DFT results

Calculations on I substituting for Te in rock-salt GaTe (Fm-3m) (1 in 16) with optB88-vdW yield a DOS within ~0.4 eV of EF of 0.399 states/eV per atom. With PBEsol, we obtain for a neutral Os-on-Si antisite in YOs2Si2 (I4/mmm) (25-atom cell) a DOS within ~0.4 eV of EF of 0.596 states/eV per atom. Calculations on a lanthanum dopant on a strontium site in SrBa2Ge6 (Immm) (substituted fraction x = 1/4) with WC yield a DOS within ~0.4 eV of EF of 0.283 states/eV per atom. With PBEsol, we obtain for a neutral phosphorus-on-molybdenum antisite (site 3 of 4) in Mo4WTaP6 (P1) (36 atoms per supercell) a DOS within ~0.4 eV of EF of 0.423 states/eV per atom. Calculations on the neutral barium vacancy in ZnSnBaSb2 (Cc) (30 atoms per supercell) with EV93 (remark: doubtful) yield a DOS within ~0.4 eV of EF of 0.206 states/eV per atom. With r²SCAN+SOC, we obtain for Ga substituting for Al (3-fold site) in Ba3Al5 (P63/mmc) (1 in 20) a DOS within ~0.4 eV of EF of 0.424 states/eV per atom. Calculations on Ga3Ta2Hf3 (P63/mcm) with HISS yield a DOS within ~0.4 eV of EF of 0.337 states/eV per atom. Calculations on a neutral native ruthenium interstitial in Sn4AgRu (Fmmm) (24 atoms per supercell) with r2SCAN yield a DOS within ~0.4 eV of EF of 0.329 states/eV per atom. With HSE06, we obtain for Hf3Zr3CN3 (P1) a DOS within ~0.4 eV of EF of 0.402 states/eV per atom. With HSE06, we obtain for a cadmium dopant on a gallium site in GaSc3CN (P-3m1) (substituted fraction x = 1/6) a DOS within ~0.4 eV of EF of 0.404 states/eV per atom. With r²SCAN+rVV10, we obtain for a bromine dopant on a selenium site (6-fold site) in Bi3Se4 (R-3m) (substituted fraction x = 1/16) a DOS within ~0.4 eV of EF of 0.401 states/eV per atom. With GAM, we obtain for Pt3VS3Se5 (Cm) a DOS within ~0.4 eV of EF of 0.348 states/eV per atom, a spin polarization near the Fermi level of 59.15 % and a largest single-site spin moment (m_max) of 1.565 Bohr magnetons. With r²SCAN+rVV10, we obtain for an arsenic dopant on an oxygen site (site 1 of 2) in six-layer hexagonal barium ruthenate (substituted fraction x = 1/18) a DOS within ~0.4 eV of EF of 0.631 states/eV per atom. Calculations on SnRhIrHf (I-4m2) with HSE06 (remark: doubtful: the average over energy may be far from the value at the Fermi level itself, and can even change the other way) yield a DOS within ~0.4 eV of EF of 0.162 states/eV per atom. Calculations on a hafnium dopant on a scandium site (8-fold site) in GaZn2PtSc4 (R-3m) (substituted fraction x = 1/16) with HISS yield a DOS within ~0.4 eV of EF of 0.339 states/eV per atom. With PBEsol, we obtain for a cobalt dopant on a chromium site in MoTi2CrN4 (P3m1) (substituted fraction x = 1/4) a DOS within ~0.4 eV of EF of 0.570 states/eV per atom, a spin polarization near the Fermi level of -1.08 %, a net spin magnetisation per cell of 0.483 Bohr magnetons and a largest single-site spin moment (m_max) of 0.774 Bohr magnetons. With HSE06, we obtain for neutral lithium at an interstitial site in SnSi5 (Cmc21) (36 atoms per supercell) a DOS within ~0.4 eV of EF of 0.144 states/eV per atom. With PBEsol, we obtain for a lithium dopant on a palladium site (next to 10 Pd and 2 Sn) in SnPd5 (R32) (substituted fraction x = 1/20) a DOS within ~0.4 eV of EF of 0.690 states/eV per atom. Calculations on a palladium dopant on a vanadium site in B2 RuV (x_Pd = 6.25%) with PBEsol yield a DOS within ~0.4 eV of EF of 1.234 states/eV per atom. With HSE06+D3(BJ), we obtain for Mo2Nb2S7Se (Pm) a DOS within ~0.4 eV of EF of 0.344 states/eV per atom. With HLE17, we obtain for the neutral platinum vacancy in PtTi3C2 (P63/mmc) (48 atoms per supercell) a DOS within ~0.4 eV of EF of 0.658 states/eV per atom. With r2SCAN, we obtain for a carbon dopant on a phosphorus site in WPdP2 (P63/mmc) (substituted fraction x = 1/16) a DOS within ~0.4 eV of EF of 0.252 states/eV per atom. With HSE06, we obtain for a zinc dopant on a palladium site in SnNi2Pd (P4/mmm) (substituted fraction x = 1/8) (remark: doubtful: the average over energy may be far from the value at the Fermi level itself, and can even change the other way) a DOS within ~0.4 eV of EF of 0.252 states/eV per atom. With LDA, we obtain for a boron dopant on a carbon site (site 2 of 3) in Zr7C3N4 (Cm) (substituted fraction x = 1/9) a DOS within ~0.4 eV of EF of 0.246 states/eV per atom. Calculations on Ni4Co3In3 (P2/m) with BLYP yield a DOS within ~0.4 eV of EF of 1.244 states/eV per atom, a spin polarization near the Fermi level of -61.65 % and a largest single-site spin moment (m_max) of 1.835 Bohr magnetons. Calculations on Rh3BaB2 (P6/mmm) with HISS yield a DOS within ~0.4 eV of EF of 0.181 states/eV per atom. With LDA, we obtain for the neutral selenium vacancy (site 2 of 2) in Pt3SSe2Te3 (Cm) (27 atoms per supercell) a DOS within ~0.4 eV of EF of 0.375 states/eV per atom. With PBEsol, we obtain for Sc2MnPd9 (P4/mmm) a DOS within ~0.4 eV of EF of 0.765 states/eV per atom, a spin polarization near the Fermi level of 6.14 % and a largest single-site spin moment (m_max) of 3.789 Bohr magnetons. With HSE06, we obtain for an indium dopant on a germanium site in PdBaSiGe2 (I4mm) (substituted fraction x = 1/10) a DOS within ~0.4 eV of EF of 0.305 states/eV per atom. With r2SCAN, we obtain for neutral hydrogen at an interstitial site in AlCr (P4/nmm) (32 atoms per supercell) a DOS within ~0.4 eV of EF of 0.456 states/eV per atom. Calculations on a neutral vanadium-on-molybdenum antisite (next to 8 Mo) in Mo6V (R-3m) (28 atoms per supercell) with HSE06 yield a DOS within ~0.4 eV of EF of 0.410 states/eV per atom. Calculations on Co3MnHf2 (R-3m) with PBEsol yield a DOS within ~0.4 eV of EF of 1.121 states/eV per atom, a spin polarization near the Fermi level of 1.83 % and a largest single-site spin moment (m_max) of 1.855 Bohr magnetons.